Compound; Space group; Method; Result
monoclinic Rb3TbSc2Se6; C2/m; r2SCAN+rVV10; "shortest Sc–Se bond length 2.75 angstrom; shortest Tb–Se bond length 2.86 angstrom; shortest Rb–Se bond length 3.32 angstrom"
rhombohedral CaIr12B6; R-3m; DFT-r2SCAN; "shortest Ir–B bond length 2.22 angstrom; shortest Ca–Ir bond length 3.32 angstrom"
Zr5Mn4Zn; P4/mmm; DFT-r2SCAN; "shortest Zr–Mn bond length 2.92 angstrom; shortest Zr–Zn bond length 2.93 angstrom"
tetragonal MoFeCo6; P4/mmm; DFT-r2SCAN; "closest Co–Co contact distance 2.49 angstrom; shortest Fe–Co bond length 2.49 angstrom; shortest Mo–Co bond length 2.52 angstrom"
hexagonal Cs3Mn2H9; P6_3/mmc; DFT-r2SCAN; "shortest Mn–H bond length 1.70 angstrom; shortest Cs–H bond length 3.10 angstrom"
orthorhombic Ca2CuRhN2; Pmmm; DFT-r2SCAN; "shortest Cu–N bond length 1.84 angstrom; shortest Rh–N bond length 1.85 angstrom; shortest Ca–N bond length 2.52 angstrom"
trigonal RhRuNbO6; P-31c; DFT-r2SCAN; "shortest Ru–O bond length 1.97 angstrom; shortest Nb–O bond length 1.99 angstrom; shortest Rh–O bond length 2.05 angstrom"
tetragonal Pd12CuAg3; P4/mmm; DFT-r2SCAN; "shortest Pd–Cu bond length 2.69 angstrom; closest Pd–Pd contact distance 2.69 angstrom; shortest Pd–Ag bond length 2.78 angstrom"